Computed values

At the r2SCAN level, Ca3MgZn6N6F2 (R3m, #160) shows an E_f of -1.1 eV/atom.
According to HSE06, Ge(BO3)Cl (P213) has an E_f of -1.9 eV/atom.
According to r2SCAN, cubic CdO2 (Pa-3) has an E_f of -0.7 eV/atom.
According to r2SCAN, Be3MnS4 (I-42m, #121) has an E_f of -1.1 eV/atom.
According to r2SCAN, Sr8Zr2Ta19Fe19Co2Sb21S8 (P3m1, #156) has an E_f of -0.7 eV/atom.
At the r²SCAN+rVV10 level, MgPtS3 (R-3) shows an E_f of -0.8 eV/atom.
According to r2SCAN, Ca2FePdH6 (P-3m1, #164) has an E_f of -0.4 eV/atom.
At the r2SCAN level, MgZn7O8 (F-43m) shows an E_f of -1.8 eV/atom.